Simulation summary

crystal; system; method; remark; E_des of the etch product [eV]
AlF3 in amorphous form; reaction Al(py)* + 3 F* → Al vacancy + AlF3(py)(g) (py = pyridine) at a top Al atom (originally bonded to 5 F), in-plane supercell area: 1.39 nm2; HSE06-D3(BJ)//r²SCAN+rVV10; "not checked against measurements; one site of one small amorphous model"; 3.23